Computed values

Formula & Space group & Case & Functional & Remark & Result \\
\hline
Mg2Ge2P3As & C2 & - & r²SCAN & doubtful & electron effective mass 0.40 m₀ \\
Rb4HClBr2 & P2/m, no. 10 & uniaxially strained by -2% along [001] & HSE & - & calculated lowest direct bandgap 4.720 eV; total energy per atom referenced to zero strain 0.735 meV/atom; σ (uniaxial, tension positive) -0.307 GPa \\
TiGeO4 & I-4m2, no. 119 & cell parameters taken from TiSnO4 & HSE & - & calculated lowest direct bandgap 3.830 eV \\
CaWS4 & I41/a, no. 88 & - & r²SCAN & - & formation energy per atom -1.09 eV per atom \\